DFT results

At the G0W0@r2SCAN + r2SCAN+rVV10 relaxation energies level, B_Ge in α-GeTe [R3m] (remark: spin-orbit coupling matters here, and is left out; a charge may not be stable; not converged with the cell's size; not checked against measurements) shows a (0/−) CTL above the VBM of 0.60 eV.
At the r2SCAN level, an O atom (bonded to 3 In at 2.04 to 2.16 Å) in amorphous In-Ga-Zn oxide (In:Ga:Zn = 10:1:1) (defect-free, quenched sample 3) (remark: such values missed their lab check; a learned potential made the glass) shows a nuclear quadrupole coupling constant C_Q of ¹⁷O of 4.52 MHz and an electric-field-gradient (EFG) asymmetry η of 0.45.
According to HSE06 + one-dimensional multiphonon theory, the Si_Ga–V_As complex in GaAs (total spin moment of 1 μB in the +1 charge state and 0 μB in the 0 charge state) (remark: one charge is never the lowest (negative U); from an extrapolated curve; other routes probably dominate; such values missed their lab check badly, and real capture can be far faster) has an electron-capture cross section of the +1 charge state at room temperature, direct multiphonon process of 1.1e-21 cm², an electron-capture cross section of the +1 charge state at 450 K, direct multiphonon process of 3.1e-20 cm², a Cn (300 K, direct multiphonon capture, defect charge q = +1 before capture) of 5.1e-14 cm³/s and an Eσ for electron capture near 300 K, initial charge state q = +1 of 0.24 eV.
At the PBEsol at r2SCAN's lattice level, the Al_Ga–O_i complex in InGaZnO4 [P2/m] (Ga and Zn ordered in rows, charge 0, Cs symmetry, local vibrational mode: the highest of 2, mainly a stretch of O-O) (remark: its lab check passed, but had no case like this) shows a harmonic frequency ω of 970 cm-1.
According to r2SCAN, an O atom (bonded to 4 In; 3.42 Å from the defect) at an O vacancy (charge 0; the missing O was bonded to 3 In; nearest metals In at 1.9 Å, In at 2.5 Å, In at 2.5 Å, In at 3.1 Å and In at 3.3 Å) in amorphous ternary oxide containing indium and zinc in a mole ratio of 5 to 1 (remark: such values missed their lab check; a learned potential made the glass; it may ionize in a larger cell) has a nuclear quadrupole coupling constant C_Q of ¹⁷O of -2.19 MHz and an electric-field-gradient (EFG) asymmetry η of 0.19.
According to r2SCAN+rVV10, monoclinic (P21/c) ZrO2 with Ga on 12.5% of the cation sites and Ta on 12.5% of the cation sites (stress-free, one quasi-random Zr24Ga4Ta4O64 cell) has a Bader charge of Ga (average) of 2.02 e, a Bader charge of Zr (average) of 2.68 e, a Bader charge of Ta (average) of 3.03 e and a Bader charge of O (average) of -1.32 e.
According to r2SCAN+rVV10, one CO molecule in amorphous C96H54 (a-C:H, [H] = 36 at.%) (most stable site in a single supercell, center 2.08 Å from the nearest unperturbed host atom, shortest guest–host distance d(C–H) = 2.25 Å, static) (remark: the glass is a bond-switching model; for the intact gas, which may also react with the glass) has a highest harmonic vibrational wavenumber of the guest in the rigid glass of 2070 cm-1, a 2nd largest harmonic wavenumber of the guest species with the host immobilized of 260 cm-1, a rigid-host harmonic frequency ω of guest mode 3 (in descending order of frequency) of 220 cm-1, a guest harm. vib. freq. (4th highest, glass fixed) of 200 cm-1, a guest harm. vib. freq. (5th highest, glass fixed) of 160 cm-1 and a guest harm. vib. freq. (6th highest, glass fixed) of 70 cm-1.
According to ωB97M-V//ωB97X-D3(BJ), the gas-phase silylation Ga(CH3)3 + Si2H6 → Ga(SiH3)(CH3)2 + SiH3CH3 has an Eckart tunneling correction factor for the highest transition state at 100 °C of 1.1, an Eckart tunneling correction factor for the highest transition state at 200 °C of 1, an Eckart tunneling correction factor for the highest transition state at 300 °C of 1 and an Eckart tunneling correction factor for the highest transition state at 400 °C of 1.
According to r2SCAN, an unsupported (0001) film with a thickness of 3.02 nm, made of MoP [P-6m2] (thickness 19 atomic layers, two P-terminated surfaces, T = 300 K, I ∥ [11-20], resolved by atomic-sphere weights) has a ballistic conductance projected onto layer 1 from the top (P), normalised to the total of 3.4 %, a ballistic conductance projected onto layer 2 from the top (Mo), normalised to the total of 10.3 %, a ballistic conductance projected onto layer 3 from the top (P), normalised to the total of 0.9 %, a ballistic conductance projected onto layer 4 from the top (Mo), normalised to the total of 8.2 %, a ballistic conductance projected onto layer 5 from the top (P), normalised to the total of 0.5 % and a ballistic conductance projected onto layer 6 from the top (Mo), normalised to the total of 10.4 %.
At the rev-vdW-DF2//r2SCAN+rVV10 level, the reaction O-H* + Ru(tmm)(CO)3 → O-Ru(CO)3(tmm·H)* (Ru(tmm)(CO)3 = tricarbonyl(trimethylenemethane)ruthenium) at a full inhibitor layer of ethanol (bound by EtOH + OH* → C2H5O* + H2O; 5.4 per nm²) on non-crystalline Al2O3 with 7.2 surface OH groups per square nanometer (1.11 nm² supercell) (remark: not checked against measurements; from a constrained structure, not a true saddle; one patch of a glass that a learned potential made; the slab has a lower form) shows a transition-state energy relative to the separated reactants of 4.31 eV, an activation barrier from the adsorbed state of 4.78 eV and an inhibitor-induced shift in transition-state energy (inhibited minus uninhibited surface, each at its best site) of 3.61 eV.
According to r2SCAN ΔSCF, the In_Si–C_i complex in Si (charge -1, atom: In with 5 Si at 2.54 to 3.06 Å, part of the defect) (remark: such values missed their lab check, which had only other elements; one k-point can split like atoms by about 0.3 eV) has an In 3d core-level binding energy shift relative to substitutional In on the Si site in charge state -1 of 0.46 eV, an initial-state term of ΔEB(In 3d) (reference: In on the Si site, defect charge -1) of 0.42 eV and a final-state screening term in ΔEB(In 3d) relative to In_Si(q = -1) of 0.04 eV.
According to PBE0-D3(BJ)//ωB97X-D3(BJ), the gas-phase ligand exchange Ir(acac)(cod) + SiH2Cl2 → Ir(cod)Cl + SiH2ClOC(CH3)(CHC(CH3)(O)) (acac: acetylacetonate, cod: 1,5-cyclooctadiene) (remark: not checked against measurements) has a ΔrH(298 K) of 78.2 kJ mol⁻¹.
At the RPBE level, Cu [Fm-3m] (stretched along [100] with all other stress components relaxed to a constant 2 GPa hydrostatic tension, stress and strain in excess of their hydrostatic values) (remark: past the first instability in r2SCAN) shows a true axial stress σt under 42.5% tensile strain of 18.8 GPa.
According to rev-vdW-DF2, the CH3CH2CH2C adsorbate on the N/Ti-terminated TiN(100) facet has a shortest C–N bond length between adsorbate and surface of 1.41 angstrom, a shortest C–Ti bond length between adsorbate and surface of 2.16 angstrom and a length of the longest C-C bond within the adsorbed species of 1.54 angstrom.
According to RPBE//rev-vdW-DF2, Rh(cod)Cp adsorbed on Rh(111) precovered with 7.6 O per nm² (1.57 nm² cell, cod: 1,5-cyclooctadiene) (remark: the same calculation in rev-vdW-DF2 missed its lab check on clean surfaces; the search may have missed a lower arrangement of the layer) has a formation energy (against Rh(cod)Cp(g)) of 0.25 eV and a shift in adsorption energy vs. the clean surface (positive if weaker) of 0.07 eV.
At the r2SCAN level, the γ-line for a rigid shift of 1/3[-12-10] on the (10-10) plane of ZnO [P63mc] (cut between planes with d = 1.87 Å, hole carrier density 10×10²⁰ cm⁻³) shows a slip vector magnitude of 3.236 angstrom.